When the Y_Zr-V_O associate in monoclinic ZrO2 (P2_1/c, #14) (charge +1, on the O site with 3 Zr at 2.05 to 2.16 Å, atom: Y with 6 O at 2.16 to 2.31 Å, part of the defect) is calculated with PBEsol ΔSCF on r2SCAN geometries (remark: such values missed their lab check, which had only other elements), the Y 3d core-level shift with respect to Y_Zr in the -1 charge state is 0.76 eV.